Ti3PtSi4 (Pm) by r2SCAN -> DOS within ~0.2 eV of E_F 0.556 states/eV per atom
HfTaSnS6 (P3m1), at 4 gigapascals by r2SCAN -> DOS within ~0.2 eV of E_F 0.232 states/eV per atom
Fe2CoPt2 (I4mm) by LDA -> DOS within ~0.2 eV of E_F 0.967 states/eV per atom, spin polarization ratio near the Fermi energy -37.00 %, maximum local spin moment 2.793 μB
Ta3CP2 (R32) by BLYP -> DOS within ~0.2 eV of E_F 0.717 states/eV per atom